Si<sub>5</sub>C<sub>7</sub> in P1 was studied in GFN1-xTB (tight binding), where its shear modulus (Hill average) equals 117.7 GPa, its Young's modulus (Hill average) equals 294.4 GPa, its highest zone-centre vibration of the computed cell equals 1016 cm⁻¹, its energy of mixing from Si and C in the P43212 structure equals 256.6 meV/atom, its Poisson's ratio (Hill average) equals 0.251 and its longitudinal speed of sound in a polycrystal equals 10.63 km/s. Within DFT (PBEsol), MgCd<sub>3</sub>Zn<sub>4</sub>O<sub>8</sub> in P3m1 is found to have an energy of formation of -1.43 eV/atom. An atomically thin sheet of Cr<sub>3</sub>PtSe<sub>8</sub> was studied in r2SCAN meta-GGA, where its density of states within about 0.4 eV of the Fermi level equals 0.500 states/eV per atom, its spin polarisation near the Fermi level equals 51.96 % and its largest spin moment on one atom equals 2.697 μB. Within DFT (PBE), a (110)-oriented surface of delta-HfN (4.8 Å film) is found to have a surface energy of 2.77 J/m2. Platinum incorporated on the ruthenium sublattice (Pt<sub>Ru</sub>) in Heusler TiRu<sub>2</sub>Al (1 in 16) was studied in r2SCAN meta-GGA (remark: doubtful: it includes the strain energy of another functional's geometry), where its substitution energy equals -1.61 eV. A (010)-oriented surface of CdP<sub>4</sub> in P2<sub>1</sub>/c (5.1 Å film) was studied in DFT (PBEsol) (remark: doubtful: the cells may differ in a second way, such as a distortion that only some of them made, so their differences needn't come from the stated change), where its ionization energy equals 5.07 eV. Within PBE+D3, Zn2SSe in R3m is found to have a computed widest gap near the Fermi level of 1.537 eV and a computed gap between filled and empty levels of 1.537 eV. NbWMo<sub>2</sub>S<sub>8</sub> in P-6m2 was studied in optB88-vdW, where its density of states within about 0.4 eV of the Fermi level equals 0.191 states/eV per atom, its shear modulus (Hill average) equals 35.53 GPa, its Young's modulus (Hill average) equals 89.25 GPa, its elastic constant C11 equals 214.8 GPa, its elastic constant C12 equals 62.95 GPa and its elastic constant C13 equals 12.45 GPa. Within rev-vdW-DF2, a sheet of WMoTe4 in C2/m (1 layer) is found to have an ionization energy of 5.00 eV. Vanadium incorporated on the molybdenum sublattice in WMoSe<sub>4</sub> in P-6m2 (under -1.2% of biaxial strain in the (0001) plane, 1 in 4) was studied in DFT-LDA (remark: doubtful: it includes the strain energy of another functional's geometry), where its substitution energy equals 0.13 eV. A neutral boron interstitial defect (B<sub>i</sub>) in Hf<sub>3</sub>Ge<sub>2</sub> in P4/mbm (30-atom cell) was studied in DFT (PBE), where its density of states within about 0.4 eV of the Fermi level equals 0.559 states/eV per atom. A (010)-oriented surface of Nb<sub>2</sub>Se<sub>3</sub> in P2<sub>1</sub>/m (6.9 Å film) was studied in DFT (PBE), where its surface energy equals 0.73 J/m2. The (111) surface of fluorite-type CoSi2 in Fm-3m (12.3 Å film) was studied in r2SCAN meta-GGA, where its surface energy equals 1.69 J/m2. A (001)-oriented surface of CoB in Pnma (7.8 Å film) was studied in DFT-LDA (remark: doubtful: it includes the strain energy of another functional's geometry), where its surface energy equals 3.77 J/m2. Tin incorporated on the indium sublattice (Sn<sub>In</sub>) (site 4 of 4) in In<sub>4</sub>GaAs<sub>5</sub> in Cm (1 in 12) was studied in DFT (PBEsol) (remark: doubtful), where its substitution energy equals 0.70 eV. A (10-11)-oriented surface of ilmenite-type LiNbO<sub>3</sub> in R-3 (4.3 Å film) was studied in DFT (PBE), where its ionization energy equals 7.09 eV.